Simulation summary

1. calcium ferrite-type CaAl2O4 (Pnma): hybrid DFT (HSE06) lattice thermal conductivity along the a axis at room temperature from the Boltzmann transport equation with HSE06 10.04 W/(m·K), HSE06 phonon thermal conductivity in the b direction at room temperature from Boltzmann transport theory 21.46 W/(m·K), BTE-predicted c-direction phonon thermal conductivity κph at room temperature in HSE06 9.24 W/(m·K), HSE06 BTE mean free path Λ50 at 50% thermal conductivity accumulation at room temperature 20.4 nm, average isotopically pure lattice thermal conductivity at room temperature (BTE, HSE06) 13.73 W/(m·K), τ_4ph⁻¹/τ_tot⁻¹ for heat-carrying phonons at room temperature (HSE06, Boltzmann equation) 3.0 %
2. rhombohedral Sr3GeN3 (R-3): DFT (r2SCAN) theoretical density 4.73 g/cm3, energy relative to competing phases -2 meV atom⁻¹, cohesive energy 4.17 eV per atom
3. luzonite Ga3AlAs4 (P-43m), (100) facet: DFT (r2SCAN) surface formation energy 0.96 J/m^2
4. In3Se2S2 (R-3m), (0001) surface: r2SCAN+rVV10 work function 5.14 eV
5. chalcopyrite CdSnAs2: r2SCAN+rVV10 theoretical density 5.65 g/cm3, energy relative to competing phases -52 meV atom⁻¹, cohesive energy 2.90 eV per atom, D(EF) 0.00 per eV per atom [measured: density 5.72 g/cm³ (chalcopyrite)]
6. Y2Co2In (Cmmm): r2SCAN, from the optical spectrum free-carrier plasma energy 3.06 eV
7. KAlTe2 (I4/mcm): Boltzmann equation in r2SCAN+rVV10 proportion of κL due to wave-like phonon tunnelling at room temperature (Boltzmann equation, r2SCAN) 2.69 %, κL anisotropy (max/min) at room temperature from the r²SCAN phonon BTE 3.93, lattice thermal conductivity along the least conductive direction at room temperature (BTE, r2SCAN) 1.21 W/(m·K), mean fractional phonon linewidth at room temperature from r²SCAN Boltzmann transport calculations 1.55 %, average lattice thermal conductivity at room temperature from the Boltzmann transport equation with r2SCAN 2.40 W/(m·K)
8. Pt3Te8 (R-3): PBEsol with the coupling to phonons, with spin-orbit coupling γ (with SOC) 22.46 mJ/(mol K²)
9. trigonal Sr9Pb3O2 (P-3m1), (10-10) facet: DFT (r2SCAN) surface formation energy 0.60 J/m^2
10. Mg3ZnS4 (P-43m): DFT (r2SCAN) modulus of rigidity (G) 24 GPa, E 63 GPa
11. MgBeSn2P4 (I-4), (101) surface: r2SCAN+rVV10 surface formation energy 0.92 J/m^2
12. monoclinic Al2Si2O7 (C2/m): hybrid DFT (HSE06) computed bandgap 7.30 eV
13. monoclinic Sn4TeS3 (Pm): optB88-vdW theoretical density 5.22 g/cm3, energy relative to competing phases 37 meV atom⁻¹
14. cubic Mg4Ta6O19 (I23): hybrid DFT (HSE06) computed bandgap 4.53 eV
15. tetragonal Ca2ZnN2 (I4/mmm): DFT (r2SCAN) optical permittivity ε_opt 5.73, minimum optical phonon frequency at q = 0 163 cm-1, highest zone-centre vibrational frequency including the LO shift 793 cm-1, mean polar phonon frequency 255 cm-1
16. rhombohedral Pt3Au2 (R-3m): DFT (r2SCAN) average volume per atom 16.1 Å^3/atom
17. monoclinic ZnAl2Se2S2 (C2): hybrid DFT (HSE06) computed minimum vertical gap between the valence and conduction bands 3.57 eV, computed SOC-corrected band gap 3.46 eV, theoretical density 3.56 g/cm3, energy relative to competing phases 13 meV atom⁻¹
18. tetragonal CuNiMnO4 (P4322): r2SCAN+U with independent particles and r2SCAN+U's gap, at long wavelengths static birefringence Δn (IPA) 0.030, zero-frequency IPA refractive index n(0) 2.94
19. trigonal GeSiTe3 (P-31m), (10-12) facet: r2SCAN+D4 work function 4.83 eV
20. monoclinic SrLaNiRuO6 (Pc): DFT (r2SCAN) magnetization M 0.00 μB/atom
21. orthorhombic NdMg4Ga2 (Cmmm): Meep, on r2SCAN extinction ratio of the wire-grid polariser at a wavelength of 365 nm 25.7 dB, wire grid polarizer transmission (365 nm) 73 %
22. rhombohedral Ge4Te3Se (R3m): HSEsol computed minimum vertical gap between the valence and conduction bands 0.35 eV, computed SOC-corrected band gap 0.30 eV, theoretical density 6.10 g/cm3, energy relative to competing phases 36 meV atom⁻¹
23. orthorhombic La2NiGaSn5 (Amm2): DFT (r2SCAN) formation energy -0.55 eV per atom
24. orthorhombic InGe2Te3 (Immm), (103) facet: r2SCAN+rVV10 work function 4.34 eV